r²SCAN run on rhombohedral KNbO3 in R3m, Cs substituting for K, 1 in 9 finished: calculated widest gap near the Fermi level = 2.677 eV, calculated gap between filled and empty levels = 2.677 eV
GGA-PBEsol run on RbSnCl2I in P-1, no. 2 finished: calculated widest gap near the Fermi level = 1.723 eV, calculated gap between filled and empty levels = 1.723 eV
MACE-MPA-0 (machine-learned potential) run on Mn2Cr6Co in Immm, no. 71 finished: volume = 11.6 Å³/atom
HSE run on CdZn7O8 in P3m1, Ga substituting for Cd, 1 in 4 (remark: doubtful: the k-mesh, or the interpolation on it, may be too coarse) finished: calculated widest gap near the Fermi level = 1.140 eV
r²SCAN run on Hf4Ti2SiGe3 in Cm finished: volume = 18.0 Å³/atom
r²SCAN run on NbNi7 in P-6m2, Au substituting for Ni (site 3 of 3), 1 in 21 finished: substitution energy = 0.49 eV
DFT-LDA run on TiN3Cl3 in P-1, no. 2, substitutional Te impurity at the Cl site (site 2 of 3), 1 out of 12 finished: net spin moment of the cell = 1 μB, largest spin moment on one atom = 0.960 μB
WC run on 3R delafossite YCuO2, substitutional Au impurity at the Cu site, 1 out of 7 (remark: doubtful: it includes the strain energy of another functional's geometry) finished: substitution energy = 0.62 eV
HSE run on YSc7N8 in Fm-3m, neutral Sc vacancy (site 1 of 2), 32-atom cell finished: calculated gap between filled and empty levels = 0.000 eV
HSE12+SOC run on CsTe2O6 in Fd-3m, no. 227, neutral Cs vacancy, 36-atom host supercell finished: density of states within about 0.4 eV of the Fermi level = 0.061 states/eV per atom
HISS run on CuC4N2H4Cl2 in C2/m, no. 12, nanosheet, number of layers: 1 finished: hole mass (harmonic mean over directions) = 1.049 m_e, largest spin moment on one atom = 0.724 μB
PET-MAD-S 1.6+D3(BJ) (machine-learned potential) run on In2Ga2AsSb3 in Amm2, no. 38 finished: bulk modulus = 49 GPa
HISS+SOC run on TlCdAsBr6 (11-20) in P312, no. 149, d_slab = 10.4 Å finished: calculated band gap = 4.06 eV
rVV10 run on TaMoS3Se in Cm, no. 8, nanosheet, 2-layer finished: density of states within about 0.2 eV of the Fermi level = 0.566 states/eV per atom
SCAN run on Cd2SnO4 in Pbam, neutral Al interstitial, 28-atom cell, from the pure elements (remark: doubtful: it includes the strain energy of another functional's geometry) finished: formation energy = 1.15 eV
MACE-MPA-0 (machine-learned potential) run on Zr3Ti2Ir3 in P63/mcm, no. 193 finished: shear modulus (Hill average) = 49.52 GPa, Young's modulus (Hill average) = 133.3 GPa, elastic constant C11 = 212.5 GPa, elastic constant C12 = 130.7 GPa, elastic constant C13 = 93.11 GPa, elastic constant C33 = 238.3 GPa